Simulation summary

compound	space group	system	theory	remark	result
GaCuPdCa	R3m	(11-20) slab, 12.8 Å thick film	r²SCAN	-	average DOS within approximately ±0.2 eV of the Fermi level 0.498 states/eV per atom
Ti₅Si	Cmmm	(100) slab, 3.9 Å thick film	vdW-DF-cx	-	work function Φ 3.16 eV
VTi₂Hf₂Se₁₀	C2/m	-	HSE06+D3(BJ)	-	highest spin moment of any atom 1.737 μB
Al₃In₄Sb₇	Cm	neutral aluminum monovacancy (site 3 of 3), simulation box of 42 atoms	r²SCAN	-	calculated HOMO-LUMO energy gap ΔEHL 0.000 eV
AgK₄Cl₅	I4	(110) slab, 13.5 Å thick film	DFT-LDA	-	EA 1.97 eV
Cs2Mg2Zn6As3P3	C2	-	DFT-LDA	-	orientationally averaged effective hole mass (harmonic average) 0.320 m₀
ordered Cd₀.₂Zn₀.₈S₀.₆Te₀.₄	Imm2	-	EV93	-	calculated VBM–CBM gap 1.28 eV
ordered PdSe₀.₅S₁.₅	P2₁	neutral sulfur monovacancy (site 1 of 3), simulation box of 24 atoms	GGA-PBEsol	-	average DOS within approximately ±0.4 eV of the Fermi level 0.252 states/eV per atom
Cr5Al	Cmmm	(010) surface, 12.1 Å film	GGA-PBEsol	doubtful	magnetization M 0.39 μ_B/atom
ordered Ge₃.₅Si₁.₅C₂	Cm	neutral native germanium interstitial, simulation box of 42 atoms	HISS	-	average DOS within approximately ±0.4 eV of the Fermi level 0.113 states/eV per atom
Nb₂Te	P4/nmm	-	HSE06+D3(BJ)	-	average DOS within approximately ±0.4 eV of the Fermi level 0.540 states/eV per atom
MgNi2Al	Fm-3m	neutral Al-on-Mg antisite, 32-atom cell	HISS	-	average DOS within approximately ±0.4 eV of the Fermi level 0.367 states/eV per atom
ZnPS₃	P-1	sheet, 2 layers thick	DFT-LDA	-	EA 3.67 eV
GaZn₂LiO₄	I-42m	neutral lithium antisite on the zinc site, 32-atom host supercell, chemical potentials taken from the elemental phases	r2SCAN+D3(BJ)	-	formation energy 1.15 eV
WCa₂O₅	C2	-	SevenNet-0 (machine-learned potential)	doubtful: it relaxed to a cell whose proportions differ from the given one's by over 8%	softest optical mode frequency at q = 0 (negative if unstable) 134.7 cm⁻¹
ordered Ba₀.₅Ca₀.₅Sc₄Ga₅	I4/mmm	-	r²SCAN	-	heat of formation -0.58 eV per atom